Pt₂Ge₃ (Pnma), (210) facet / r²SCAN / work function: 4.70 eV